DFT results

With r2SCAN, we obtain for a neutral vacant O site in Ba₂MoO₅ (space group Pna2₁, no. 33) (lattice site 4a (0.01 0.0 0.72), μ_O at the O-rich limit) a formation energy before relaxation of 5.40 eV and a ΔM_tot of 0.0 Bohr magnetons.